| formula | space group | system | theory | remark | result |
|---|---|---|---|---|---|
| monoclinic ZrO2 | - | Ca–Cl complex (Ca_Zr–Cl_O), q = -2, S = 1/2, 3-fold coordinated O site with a mean Zr–O distance of 2.09 Å, approximate C1 symmetry | PBEsol on HSE06 geometries | - | total calcium spin population 0.00 electrons; total chlorine spin population 0.01 electrons; total oxygen spin population 0.30 electrons; total zirconium spin population 0.69 electrons |
| α-cristobalite SiO2(101) with 4.9 single silanols per nm² | - | band of the O-H stretch of OH bonded to Hf (the 3rd highest in wavenumber of 3 such; one mode per cell) at the reacting site after the step O-HfCl(OH)2* + H2O → O-Hf(OH)3* + HCl (earlier: HfCl4 binds at O-H and loses Cl as HCl, then H2O replaces the grafted group's Cl with OH, releasing HCl (twice)), 1.6 nm² cell | r2SCAN+rVV10 | such values missed their lab check in r2SCAN+rVV10; the product may have lower forms | harm. freq. 3807 cm^-1; Morse-estimated fundamental ν_01 3623 cm^-1; harmonic frequency ω of the deuterated analog (D for H) 2771 cm^-1 |
| beta-Ga2O3 | C2/m | F–Fe complex (F_O–Fe_Ga), charge 0, spin 2, on the O site with 3 Ga at a mean 1.91 Å and the Ga site with 6 O at a mean 2.00 Å, about C1 symmetry, nucleus: Ga with 4 O at 1.81 to 1.86 Å, 3.37 Å from the atom with the most spin | DFT-HSE06 | the isotropic part lacks core polarization | smallest-magnitude principal value of the ⁶⁹Ga hyperfine tensor 9.06 MHz; ⁶⁹Ga A-tensor eigenvalue of intermediate magnitude 9.60 MHz; largest-magnitude principal value of the ⁶⁹Ga hyperfine tensor 11.4 MHz |
| short-circuited Ir(110)/HfO2(001)/Ir(110) capacitor with a monoclinic (P21/c) film | - | 8-cation-plane film at the polar phase's lattice, twofold axis a ∥ the polar phase's long axis, fcc Ir strained to fit the film, abrupt single-domain | LDA on r2SCAN+rVV10 geometries | the same calculation in HSE06 missed its lab check | Schottky barrier for electrons, averaged over the two electrodes 1.75 eV; average p-type Schottky barrier height of the two interfaces 2.24 eV |
| substitutional nitrogen (N_O) near the interface in an amorphous Al2O3-on-InGaZnO4 stack, both layers amorphous | - | 0.4 Å into the amorphous Al2O3 from interface 2, at a site bonded to 2 Al + 2 In, Fermi level at the VBM of amorphous InGaZnO4, against N2 molecules and O2 molecules | HISS | one site in one model; includes a wider rearrangement of the stack; not converged with the cell's size; not checked against measurements | ΔE_f, charge state +3 -2.01 eV |
| α-Al2O3 | - | F–Ga complex (F_O–Ga_Al), charge 0, spin 1/2, about C1 symmetry, nucleus: O with 3 Al at 1.82 to 1.92 Å and 1 Ga at 1.94 Å, 1.94 Å from the atom with the most spin | DFT-HSE06 | this charge is never the stable one | p-orbital spin population in the atom's PAW sphere 0.067 electrons |
| wurtzite GaN | - | Li–H complex (Li_Ga–H_i), global-minimum configuration found for each charge state | DFT-HSE06 | not checked against measurements | lowest eigenvalue of the elastic dipole tensor in charge state 0 (positive for lattice expansion) 4.1 eV; second-largest principal component of the elastic dipole tensor for charge state 0 (positive if the defect expands the lattice) 6.8 eV; largest eigenvalue of the defect force-dipole tensor at charge 0 (positive when the defect expands the lattice) 7.6 eV |
| Si3H8 adsorbed on Si-terminated C54-TiSi2(111) precovered with 10.3 CH3 per nm² | - | 1.36 nm² cell | r2SCAN+rVV10//rev-vdW-DF2 | the same calculation in rev-vdW-DF2 missed its lab check on clean surfaces; the surface itself rearranges; it may split as it lands; an adsorbed state may be short-lived; the layer has a lower arrangement that the search missed; may include a further rebuilding of the surface; it binds differently on the clean surface | change in E_ads with respect to the pristine surface (positive = less strongly bound) 0.38 eV |
| gaseous HfMe2 | - | name: dimethylhafnium | binary-encounter-Bethe (BEB) theory on G0W0 levels//ωB97X-D3(BJ) | not checked against measurements; the spin-orbit correction may lower a closed shell slightly too much | total electron ionization cross section at 8 eV 0.783 Å²; total electron ionization cross section at 10 eV 1.78 Å²; total electron ionization cross section at 12 eV 2.98 Å²; total electron ionization cross section at 15 eV 4.81 Å²; total electron ionization cross section at 20 eV 7.78 Å²; total electron ionization cross section at 30 eV 11.2 Å² |
| bare Rh(111) | - | ordered monolayer of the phosphonic acid C12H24F3O3P (R-PO(OH)2 → RPO3H* + ½ H2, R = 12,12,12-trifluorododecyl), 3.22 molecules per nm², 1 per cell | BEEF-vdW on rev-vdW-DF2 geometries | this kind of calculation missed its lab check; such changes were mostly too negative | WF shift vs. uncoated substrate -0.64 eV |
| Hf0.25Zr0.75O2 (Pca2₁) doped with Si at 6.25% of the cation sublattice | - | σ = 0, Zr23Hf7Si2O64 SQS (one configuration), lowest path found for P reversal of 32 f.u., no constraint on the path | DFT (LDA) | not checked against measurements; a more distorted form of the stress-free polar phase is lower; the path passes a structure below both polar states | ΔE_sw (switching barrier) 6.0 meV per formula unit |
| zircon (ZrSiO4) | - | diffusion of interstitial Au, path: the lowest for long-range travel along one line, charge -1 | DFT-PBEsol | a rival form or path lies close; not checked against measurements | activation volume for migration (positive when the barrier increases with pressure) 0.7 Å³; strain derivative of the migration barrier for biaxial strain in the (001) plane (tensile positive) -49 meV/%; min. dE_m/dε over orientations (uniaxial stress ∥ [100], tensile ε > 0) -43 meV/%; largest (most positive) strain coefficient of the migration energy among orientations, under uniaxial tension along [100] -3 meV/% |